First-principles data

ordered HgSe₀.₈S₀.₂ (R3m) / r2SCAN+rVV10 / elongation of the equilibrium crystal habit 1.01 / flatness of the crystal's equilibrium form 1 / proportion of the equilibrium particle surface occupied by the dominant facet type 50 % / area-averaged γ of the equilibrium crystal shape (ECS) 0.315 J/m² / formation energy of a 5 nm nanoparticle -0.146 eV/atom / sphericity (Wulff construction) 0.91
TiHCl (R3̄m) / r²SCAN / elongation of the equilibrium crystal habit 1 / proportion of the equilibrium particle surface occupied by the dominant facet type 90 %